Calculated properties

Calculations on the (113) face of Pt5TiSi (space group No. 123) with DFT-r2SCAN yield an electron work function of 5.2 eV.
With DFT-r2SCAN, we obtain for the (011) surface of Th2TiN3 (space group Immm) an E_surf of 1.7 J/m^2.